DFT results

1. InAl5P6 in P3m1: PBEsol lowest optical phonon frequency at Γ (imaginary shown as negative) 46.40 1/cm, average ε∞ 8.707, directionally averaged lattice thermal conductivity κL at 300 K 32.10 W m⁻¹ K⁻¹, κ_lat ⊥ c at 300 K 41.51 W m⁻¹ K⁻¹, isotropic average of the lattice thermal conductivity tensor at 300 K in the absence of isotopic disorder 32.13 W m⁻¹ K⁻¹, static refractive index n(0) averaged over directions 2.951
2. Ga7As2Sb5 in No. 160: PBEsol lowest optical phonon frequency at Γ (imaginary shown as negative) 27.21 1/cm, directionally averaged lattice thermal conductivity κL at 300 K 16.25 W m⁻¹ K⁻¹, κ_lat ⊥ c at 300 K 17.34 W m⁻¹ K⁻¹, phonon thermal conductivity along the c-axis at 300 K 14.05 W m⁻¹ K⁻¹, isotropic average of the lattice thermal conductivity tensor at 300 K in the absence of isotopic disorder 16.52 W m⁻¹ K⁻¹
3. BaAu2InSn in No. 119: HSE06 lowest optical phonon frequency at Γ (imaginary shown as negative) 50.19 1/cm
4. TaIrCoNi in No. 119, constrained to the TaIrPtNi lattice: MACE-MPA-0 (machine-learned potential) lowest optical phonon frequency at Γ (imaginary shown as negative) 88.46 1/cm
5. LuAgOS in Cmme, on the lattice of LuAuOS: SevenNet-0 (machine-learned potential) lowest optical phonon frequency at Γ (imaginary shown as negative) -28.29 1/cm
6. CdZn3Se3Te in No. 8, -1.5% [001] uniaxial strain: r²SCAN lowest optical phonon frequency at Γ (imaginary shown as negative) 32.24 1/cm
7. NaSbSe2 in No. 166, biaxial ε∥ = +0.75%, (11-20) plane: r²SCAN lowest optical phonon frequency at Γ (imaginary shown as negative) 40.73 1/cm
8. Rb2CdF2Cl2 in No. 139, 1.5 GPa: AM05 lowest optical phonon frequency at Γ (imaginary shown as negative) 54.90 1/cm
9. In6WO12 in R-3, +3% biaxial strain in the (0001) plane, other dimensions held: r²SCAN lowest optical phonon frequency at Γ (imaginary shown as negative) 58.09 1/cm, average ε∞ 4.974, static refractive index n(0) averaged over directions 2.230, birefringence (ne − no) -0.046
10. Mg2ScZrAu2In2 in No. 115: PBEsol lowest optical phonon frequency at Γ (imaginary shown as negative) 28.31 1/cm, basal-plane resistivity due to electron-phonon scattering at 300 K 38.73 μΩ-cm, c-axis resistivity due to electron-phonon scattering at 300 K 50.53 μΩ-cm, total EPC strength λ 0.534, electron mean free path at 300 K 4.610 nm
11. CsPbAlCl6 in No. 149: PBEsol lowest optical phonon frequency at Γ (imaginary shown as negative) -29.15 1/cm, average ε∞ 2.875, static refractive index n(0) averaged over directions 1.696, birefringence (ne − no) -0.173
12. wurtzite mercury(II) telluride in No. 186: PBEsol lowest optical phonon frequency at Γ (imaginary shown as negative) 18.37 1/cm, phonon thermal conductivity along the c-axis at 300 K 1.770 W m⁻¹ K⁻¹; vs observed: HgTe (F-43m): thermal conductivity = 2 W/(m K) (298 K, undoped)